Calculated properties

When the (301) facet of ScLa₂Si₂ [P4/mbm] is calculated with r2SCAN+rVV10, the surface energy is 1.34 J/m2.
We ran r²SCAN on Pt₂LaSi₂ [P4/nmm] and found that its D_calc is 10.62 g/cc, its formation energy ΔE_cp relative to the most competing phases is -83 meV per atom, its cohesive energy (E_coh) is 6.11 eV atom⁻¹ and its total DOS at the Fermi energy is 0.49 per eV per atom.
We ran r²SCAN on MoYO₃ [Pnma] and found that its D_calc is 6.37 g/cc, its formation energy ΔE_cp relative to the most competing phases is 148 meV per atom and its cohesive energy (E_coh) is 6.46 eV atom⁻¹.
We ran HSE06, as a correction to r2SCAN+rVV10 on the (110) surface of MgTe [F-43m] (atoms: as cut) and found that its HSE06 ionization potential is 5.50 eV and its HSE06 electron affinity is 2.17 eV.
When Bi₂AsS₂ [C2/m] is calculated with vdW-DF3-opt2, the E_f is -0.27 eV atom⁻¹.
We ran r²SCAN on Rh₃Ba₂ [P-3m1] and found that its E_f is -0.17 eV atom⁻¹.
We ran r2SCAN0 on Zr₁₅YCa₁₆O₄₈ [P-1] and found that its atomic volume is 12.8 Å³ per atom.
When a neutral missing palladium atom in Pd₅Sr [P6/mmm] is calculated with r2SCAN with the RPA's correction, the Pd vacancy formation energy with RPA correction is 1.02 eV.
We ran r2SCAN+rVV10 on NbBr₂ [C2/m] and found that its interlayer sliding barrier is 2.18 meV/Å².
We ran PBEsol on Al₄Y₃ [Immm] (remark: the magnetic order is undecided) and found that its net magnetization is 0.09 μB/atom.
When Zn₂CaP₂ [P-3m1] is calculated with r²SCAN, the elongation ratio of the Wulff shape is 1, the Wulff shape flatness is 1.065, the percentage of total facet area from the dominant form in the equilibrium morphology is 82 %, the weighted surface energy γ̄ (Wulff shape) is 0.56 J/m2, the ΔE_f (5 nm particle) is -0.753 eV atom⁻¹ and the sphericity (Wulff construction) is 0.84.
When Nb₃Cu₂Se₆ [Cmc2₁] is calculated with r2SCAN+rVV10, the theoretical bandgap is 0.00 eV.
When GaCdSbTe [I2₁2₁2₁] is calculated with r²SCAN, the atomic volume is 32.0 Å³ per atom.
When Bi₂Ca₃O₇ [Cmc2₁] is calculated with r2SCAN+rVV10, the atomic volume is 14.6 Å³ per atom.
We ran r²SCAN on In₃ZnTi₄ [P4/mmm] and found that its atomic volume is 18.2 Å³ per atom.
We ran r²SCAN on MoMg₇Pr₂₄ [P4/mmm] (remark: 4f moments left out) and found that its net magnetization is 0.00 μB/atom.
We ran r2SCAN+U on Li3Cr2(PO4)2F2 [P-1] and found that its shear modulus is 54 GPa and its Young's modulus of elasticity is 134 GPa.
When the (101) facet of Al₂Pd₂La [P4/nmm] is calculated with r2SCAN+rVV10, the surface energy is 1.55 J/m2.
We ran r²SCAN on Nb2SnC MAX phase [P63/mmc] and found that its atomic volume is 15.9 Å³ per atom.
We ran the study of a defect (r2SCAN, against HSE06's band edges, with one trapped carrier's self-interaction removed) on a zinc interstitial in MoZrO₅ [C2/c] and found that its ΔE_f of the defect at midgap under optimal growth conditions for its formation is -0.72 eV and its interstitial E_f at E_F = E_g/2 (elemental chemical potential) is -2.67 eV.
We ran r2SCAN+rVV10 on V₂O₅H₂ [C2/m] and found that its bulk elastic modulus is 81 GPa.
When Zn₂HgS₃ [Fdd2] is calculated with r²SCAN, the bulk elastic modulus is 71 GPa.
We ran r2SCAN+rVV10 on RbUO3Br [P21/m] and found that its bulk elastic modulus is 31 GPa.
We ran the study of doping limits (r2SCAN, against HSE06's band edges) on ZnBaO₂ [P3₁21] and found that its p-type doping limit above the VBM is 0.46 eV.